Calculated properties

LaAg₂In₂ (I4/mmm, tetragonal); r²SCAN; absorption of a small sphere in water (400 to 700 nm): 19 μm²/μm³; absorption of a small sphere in water (700 to 1350 nm): 6.1 μm²/μm³
LaCoZn₂Ga (P4/mmm, tetragonal); r²SCAN; absorption of a small sphere in water (400 to 700 nm): 13 μm²/μm³; absorption of a small sphere in water (700 to 1350 nm): 4.1 μm²/μm³